crystal & space group & functional & θ_D^el [K] \\
\hline
TiAuAl2 & No. 123 & PBEsol & 400.7 \\
V4CN3 & No. 25 & PBEsol & 1000 \\
KHfO3 & No. 12 & PBEsol & 377.6 \\
NbIrCo2 & P4/mmm & HSEsol & 533.2 \\